DFT results

BaGeInZn$_2$ (space group Imm2, no. 44) by PBEsol -> lowest zone-center optical phonon frequency (negative if imaginary) 63.67 cm⁻¹, electron-phonon coupling constant λ 0.368, mean free path l$_e$ of conduction electrons at room temperature 9.721 nm
Au$_4$InSc (space group Cmmm, no. 65) by r2SCAN+SOC -> volume 18.3 Å³/atom
TiReS2Te2 (space group P3m1) by r2SCAN+D3(BJ) (remark: without LO-TO splitting) -> highest optical phonon frequency at Γ 380 cm⁻¹
CaO$_6$SnY$_2$ (space group R3, no. 146), +4.5% biaxial strain in (10-10), no Poisson relaxation by MACE-MPA-0 (machine-learned potential) (remark: without LO-TO splitting) -> highest optical phonon frequency at Γ 514 cm⁻¹
zircon lutetium orthovanadate, uniaxial strain ε = +2% along [110] by HSE06+BSE (remark: doubtful) -> lowest direct exciton binding energy 1.049 eV, index of refraction at 589 nm (excitons included) 2.194
ZnCdO2 (space group I-42d), at 12 GPa by r2SCAN+rVV10 -> volume 11.5 Å³/atom
Ca2SrHf2O7 (space group I4/mmm) by HSE06 (remark: without LO-TO splitting) -> highest optical phonon frequency at Γ 766 cm⁻¹
Ba3AlO (space group Pm-3m) by HSE06 -> calculated energy band gap 0.00 eV
Ca$_3$O$_6$Sc$_2$ (space group I4/mmm, no. 139), in the unit cell of Ca$_3$Al$_2$O$_6$ by PBEsol -> lowest zone-center optical phonon frequency (negative if imaginary) 51.79 cm⁻¹, mean electronic dielectric constant ε$_∞$ 4.325, long-wavelength index of refraction (isotropic average) 2.080, Δn (n$_e$ − n$_o$) -0.022
O$_2$SSeSnSr$_2$ (space group Cm, no. 8) by HSE06 -> calculated energy band gap 3.07 eV
BaGePRh$_2$ (space group I4mm, no. 107) by PBEsol -> bulk modulus B$_0$ 85 GPa
SrZnCdGeSi (space group C2) by PET-OMAD-S (machine-learned potential) -> volume 20.8 Å³/atom
Cs2NaAsBrCl5 (space group I4mm) by PBEsol -> Hill shear modulus 11.90 GPa, Young's modulus (Voigt–Reuss–Hill average) 30.20 GPa, ω$_{max}$(Γ) of the simulation cell 266.8 cm⁻¹, mixing enthalpy with respect to Fm-3m Cs$_2$NaAsBr$_6$ and Fm-3m Cs$_2$NaAsCl$_6$ 2.778 meV atom⁻¹, polycrystalline Poisson's ratio ν (Hill average) 0.269, longitudinal sound velocity v$_l$ (polycrystalline) 3.261 km/s
PdRuSi$_2$Y (space group I-4m2, no. 119) by PET-OMat-S (machine-learned potential) -> lowest zone-center optical phonon frequency (negative if imaginary) 128.2 cm⁻¹
ScAu2Si2 (space group I4/mmm) by HISS -> electronic density of states near the Fermi level (within about 0.2 eV) 0.181 states/eV per atom
GeO$_6$Y$_2$Zn (space group R-3, no. 148) by DD-RSH-CAM -> calculated minimum direct band gap 7.208 eV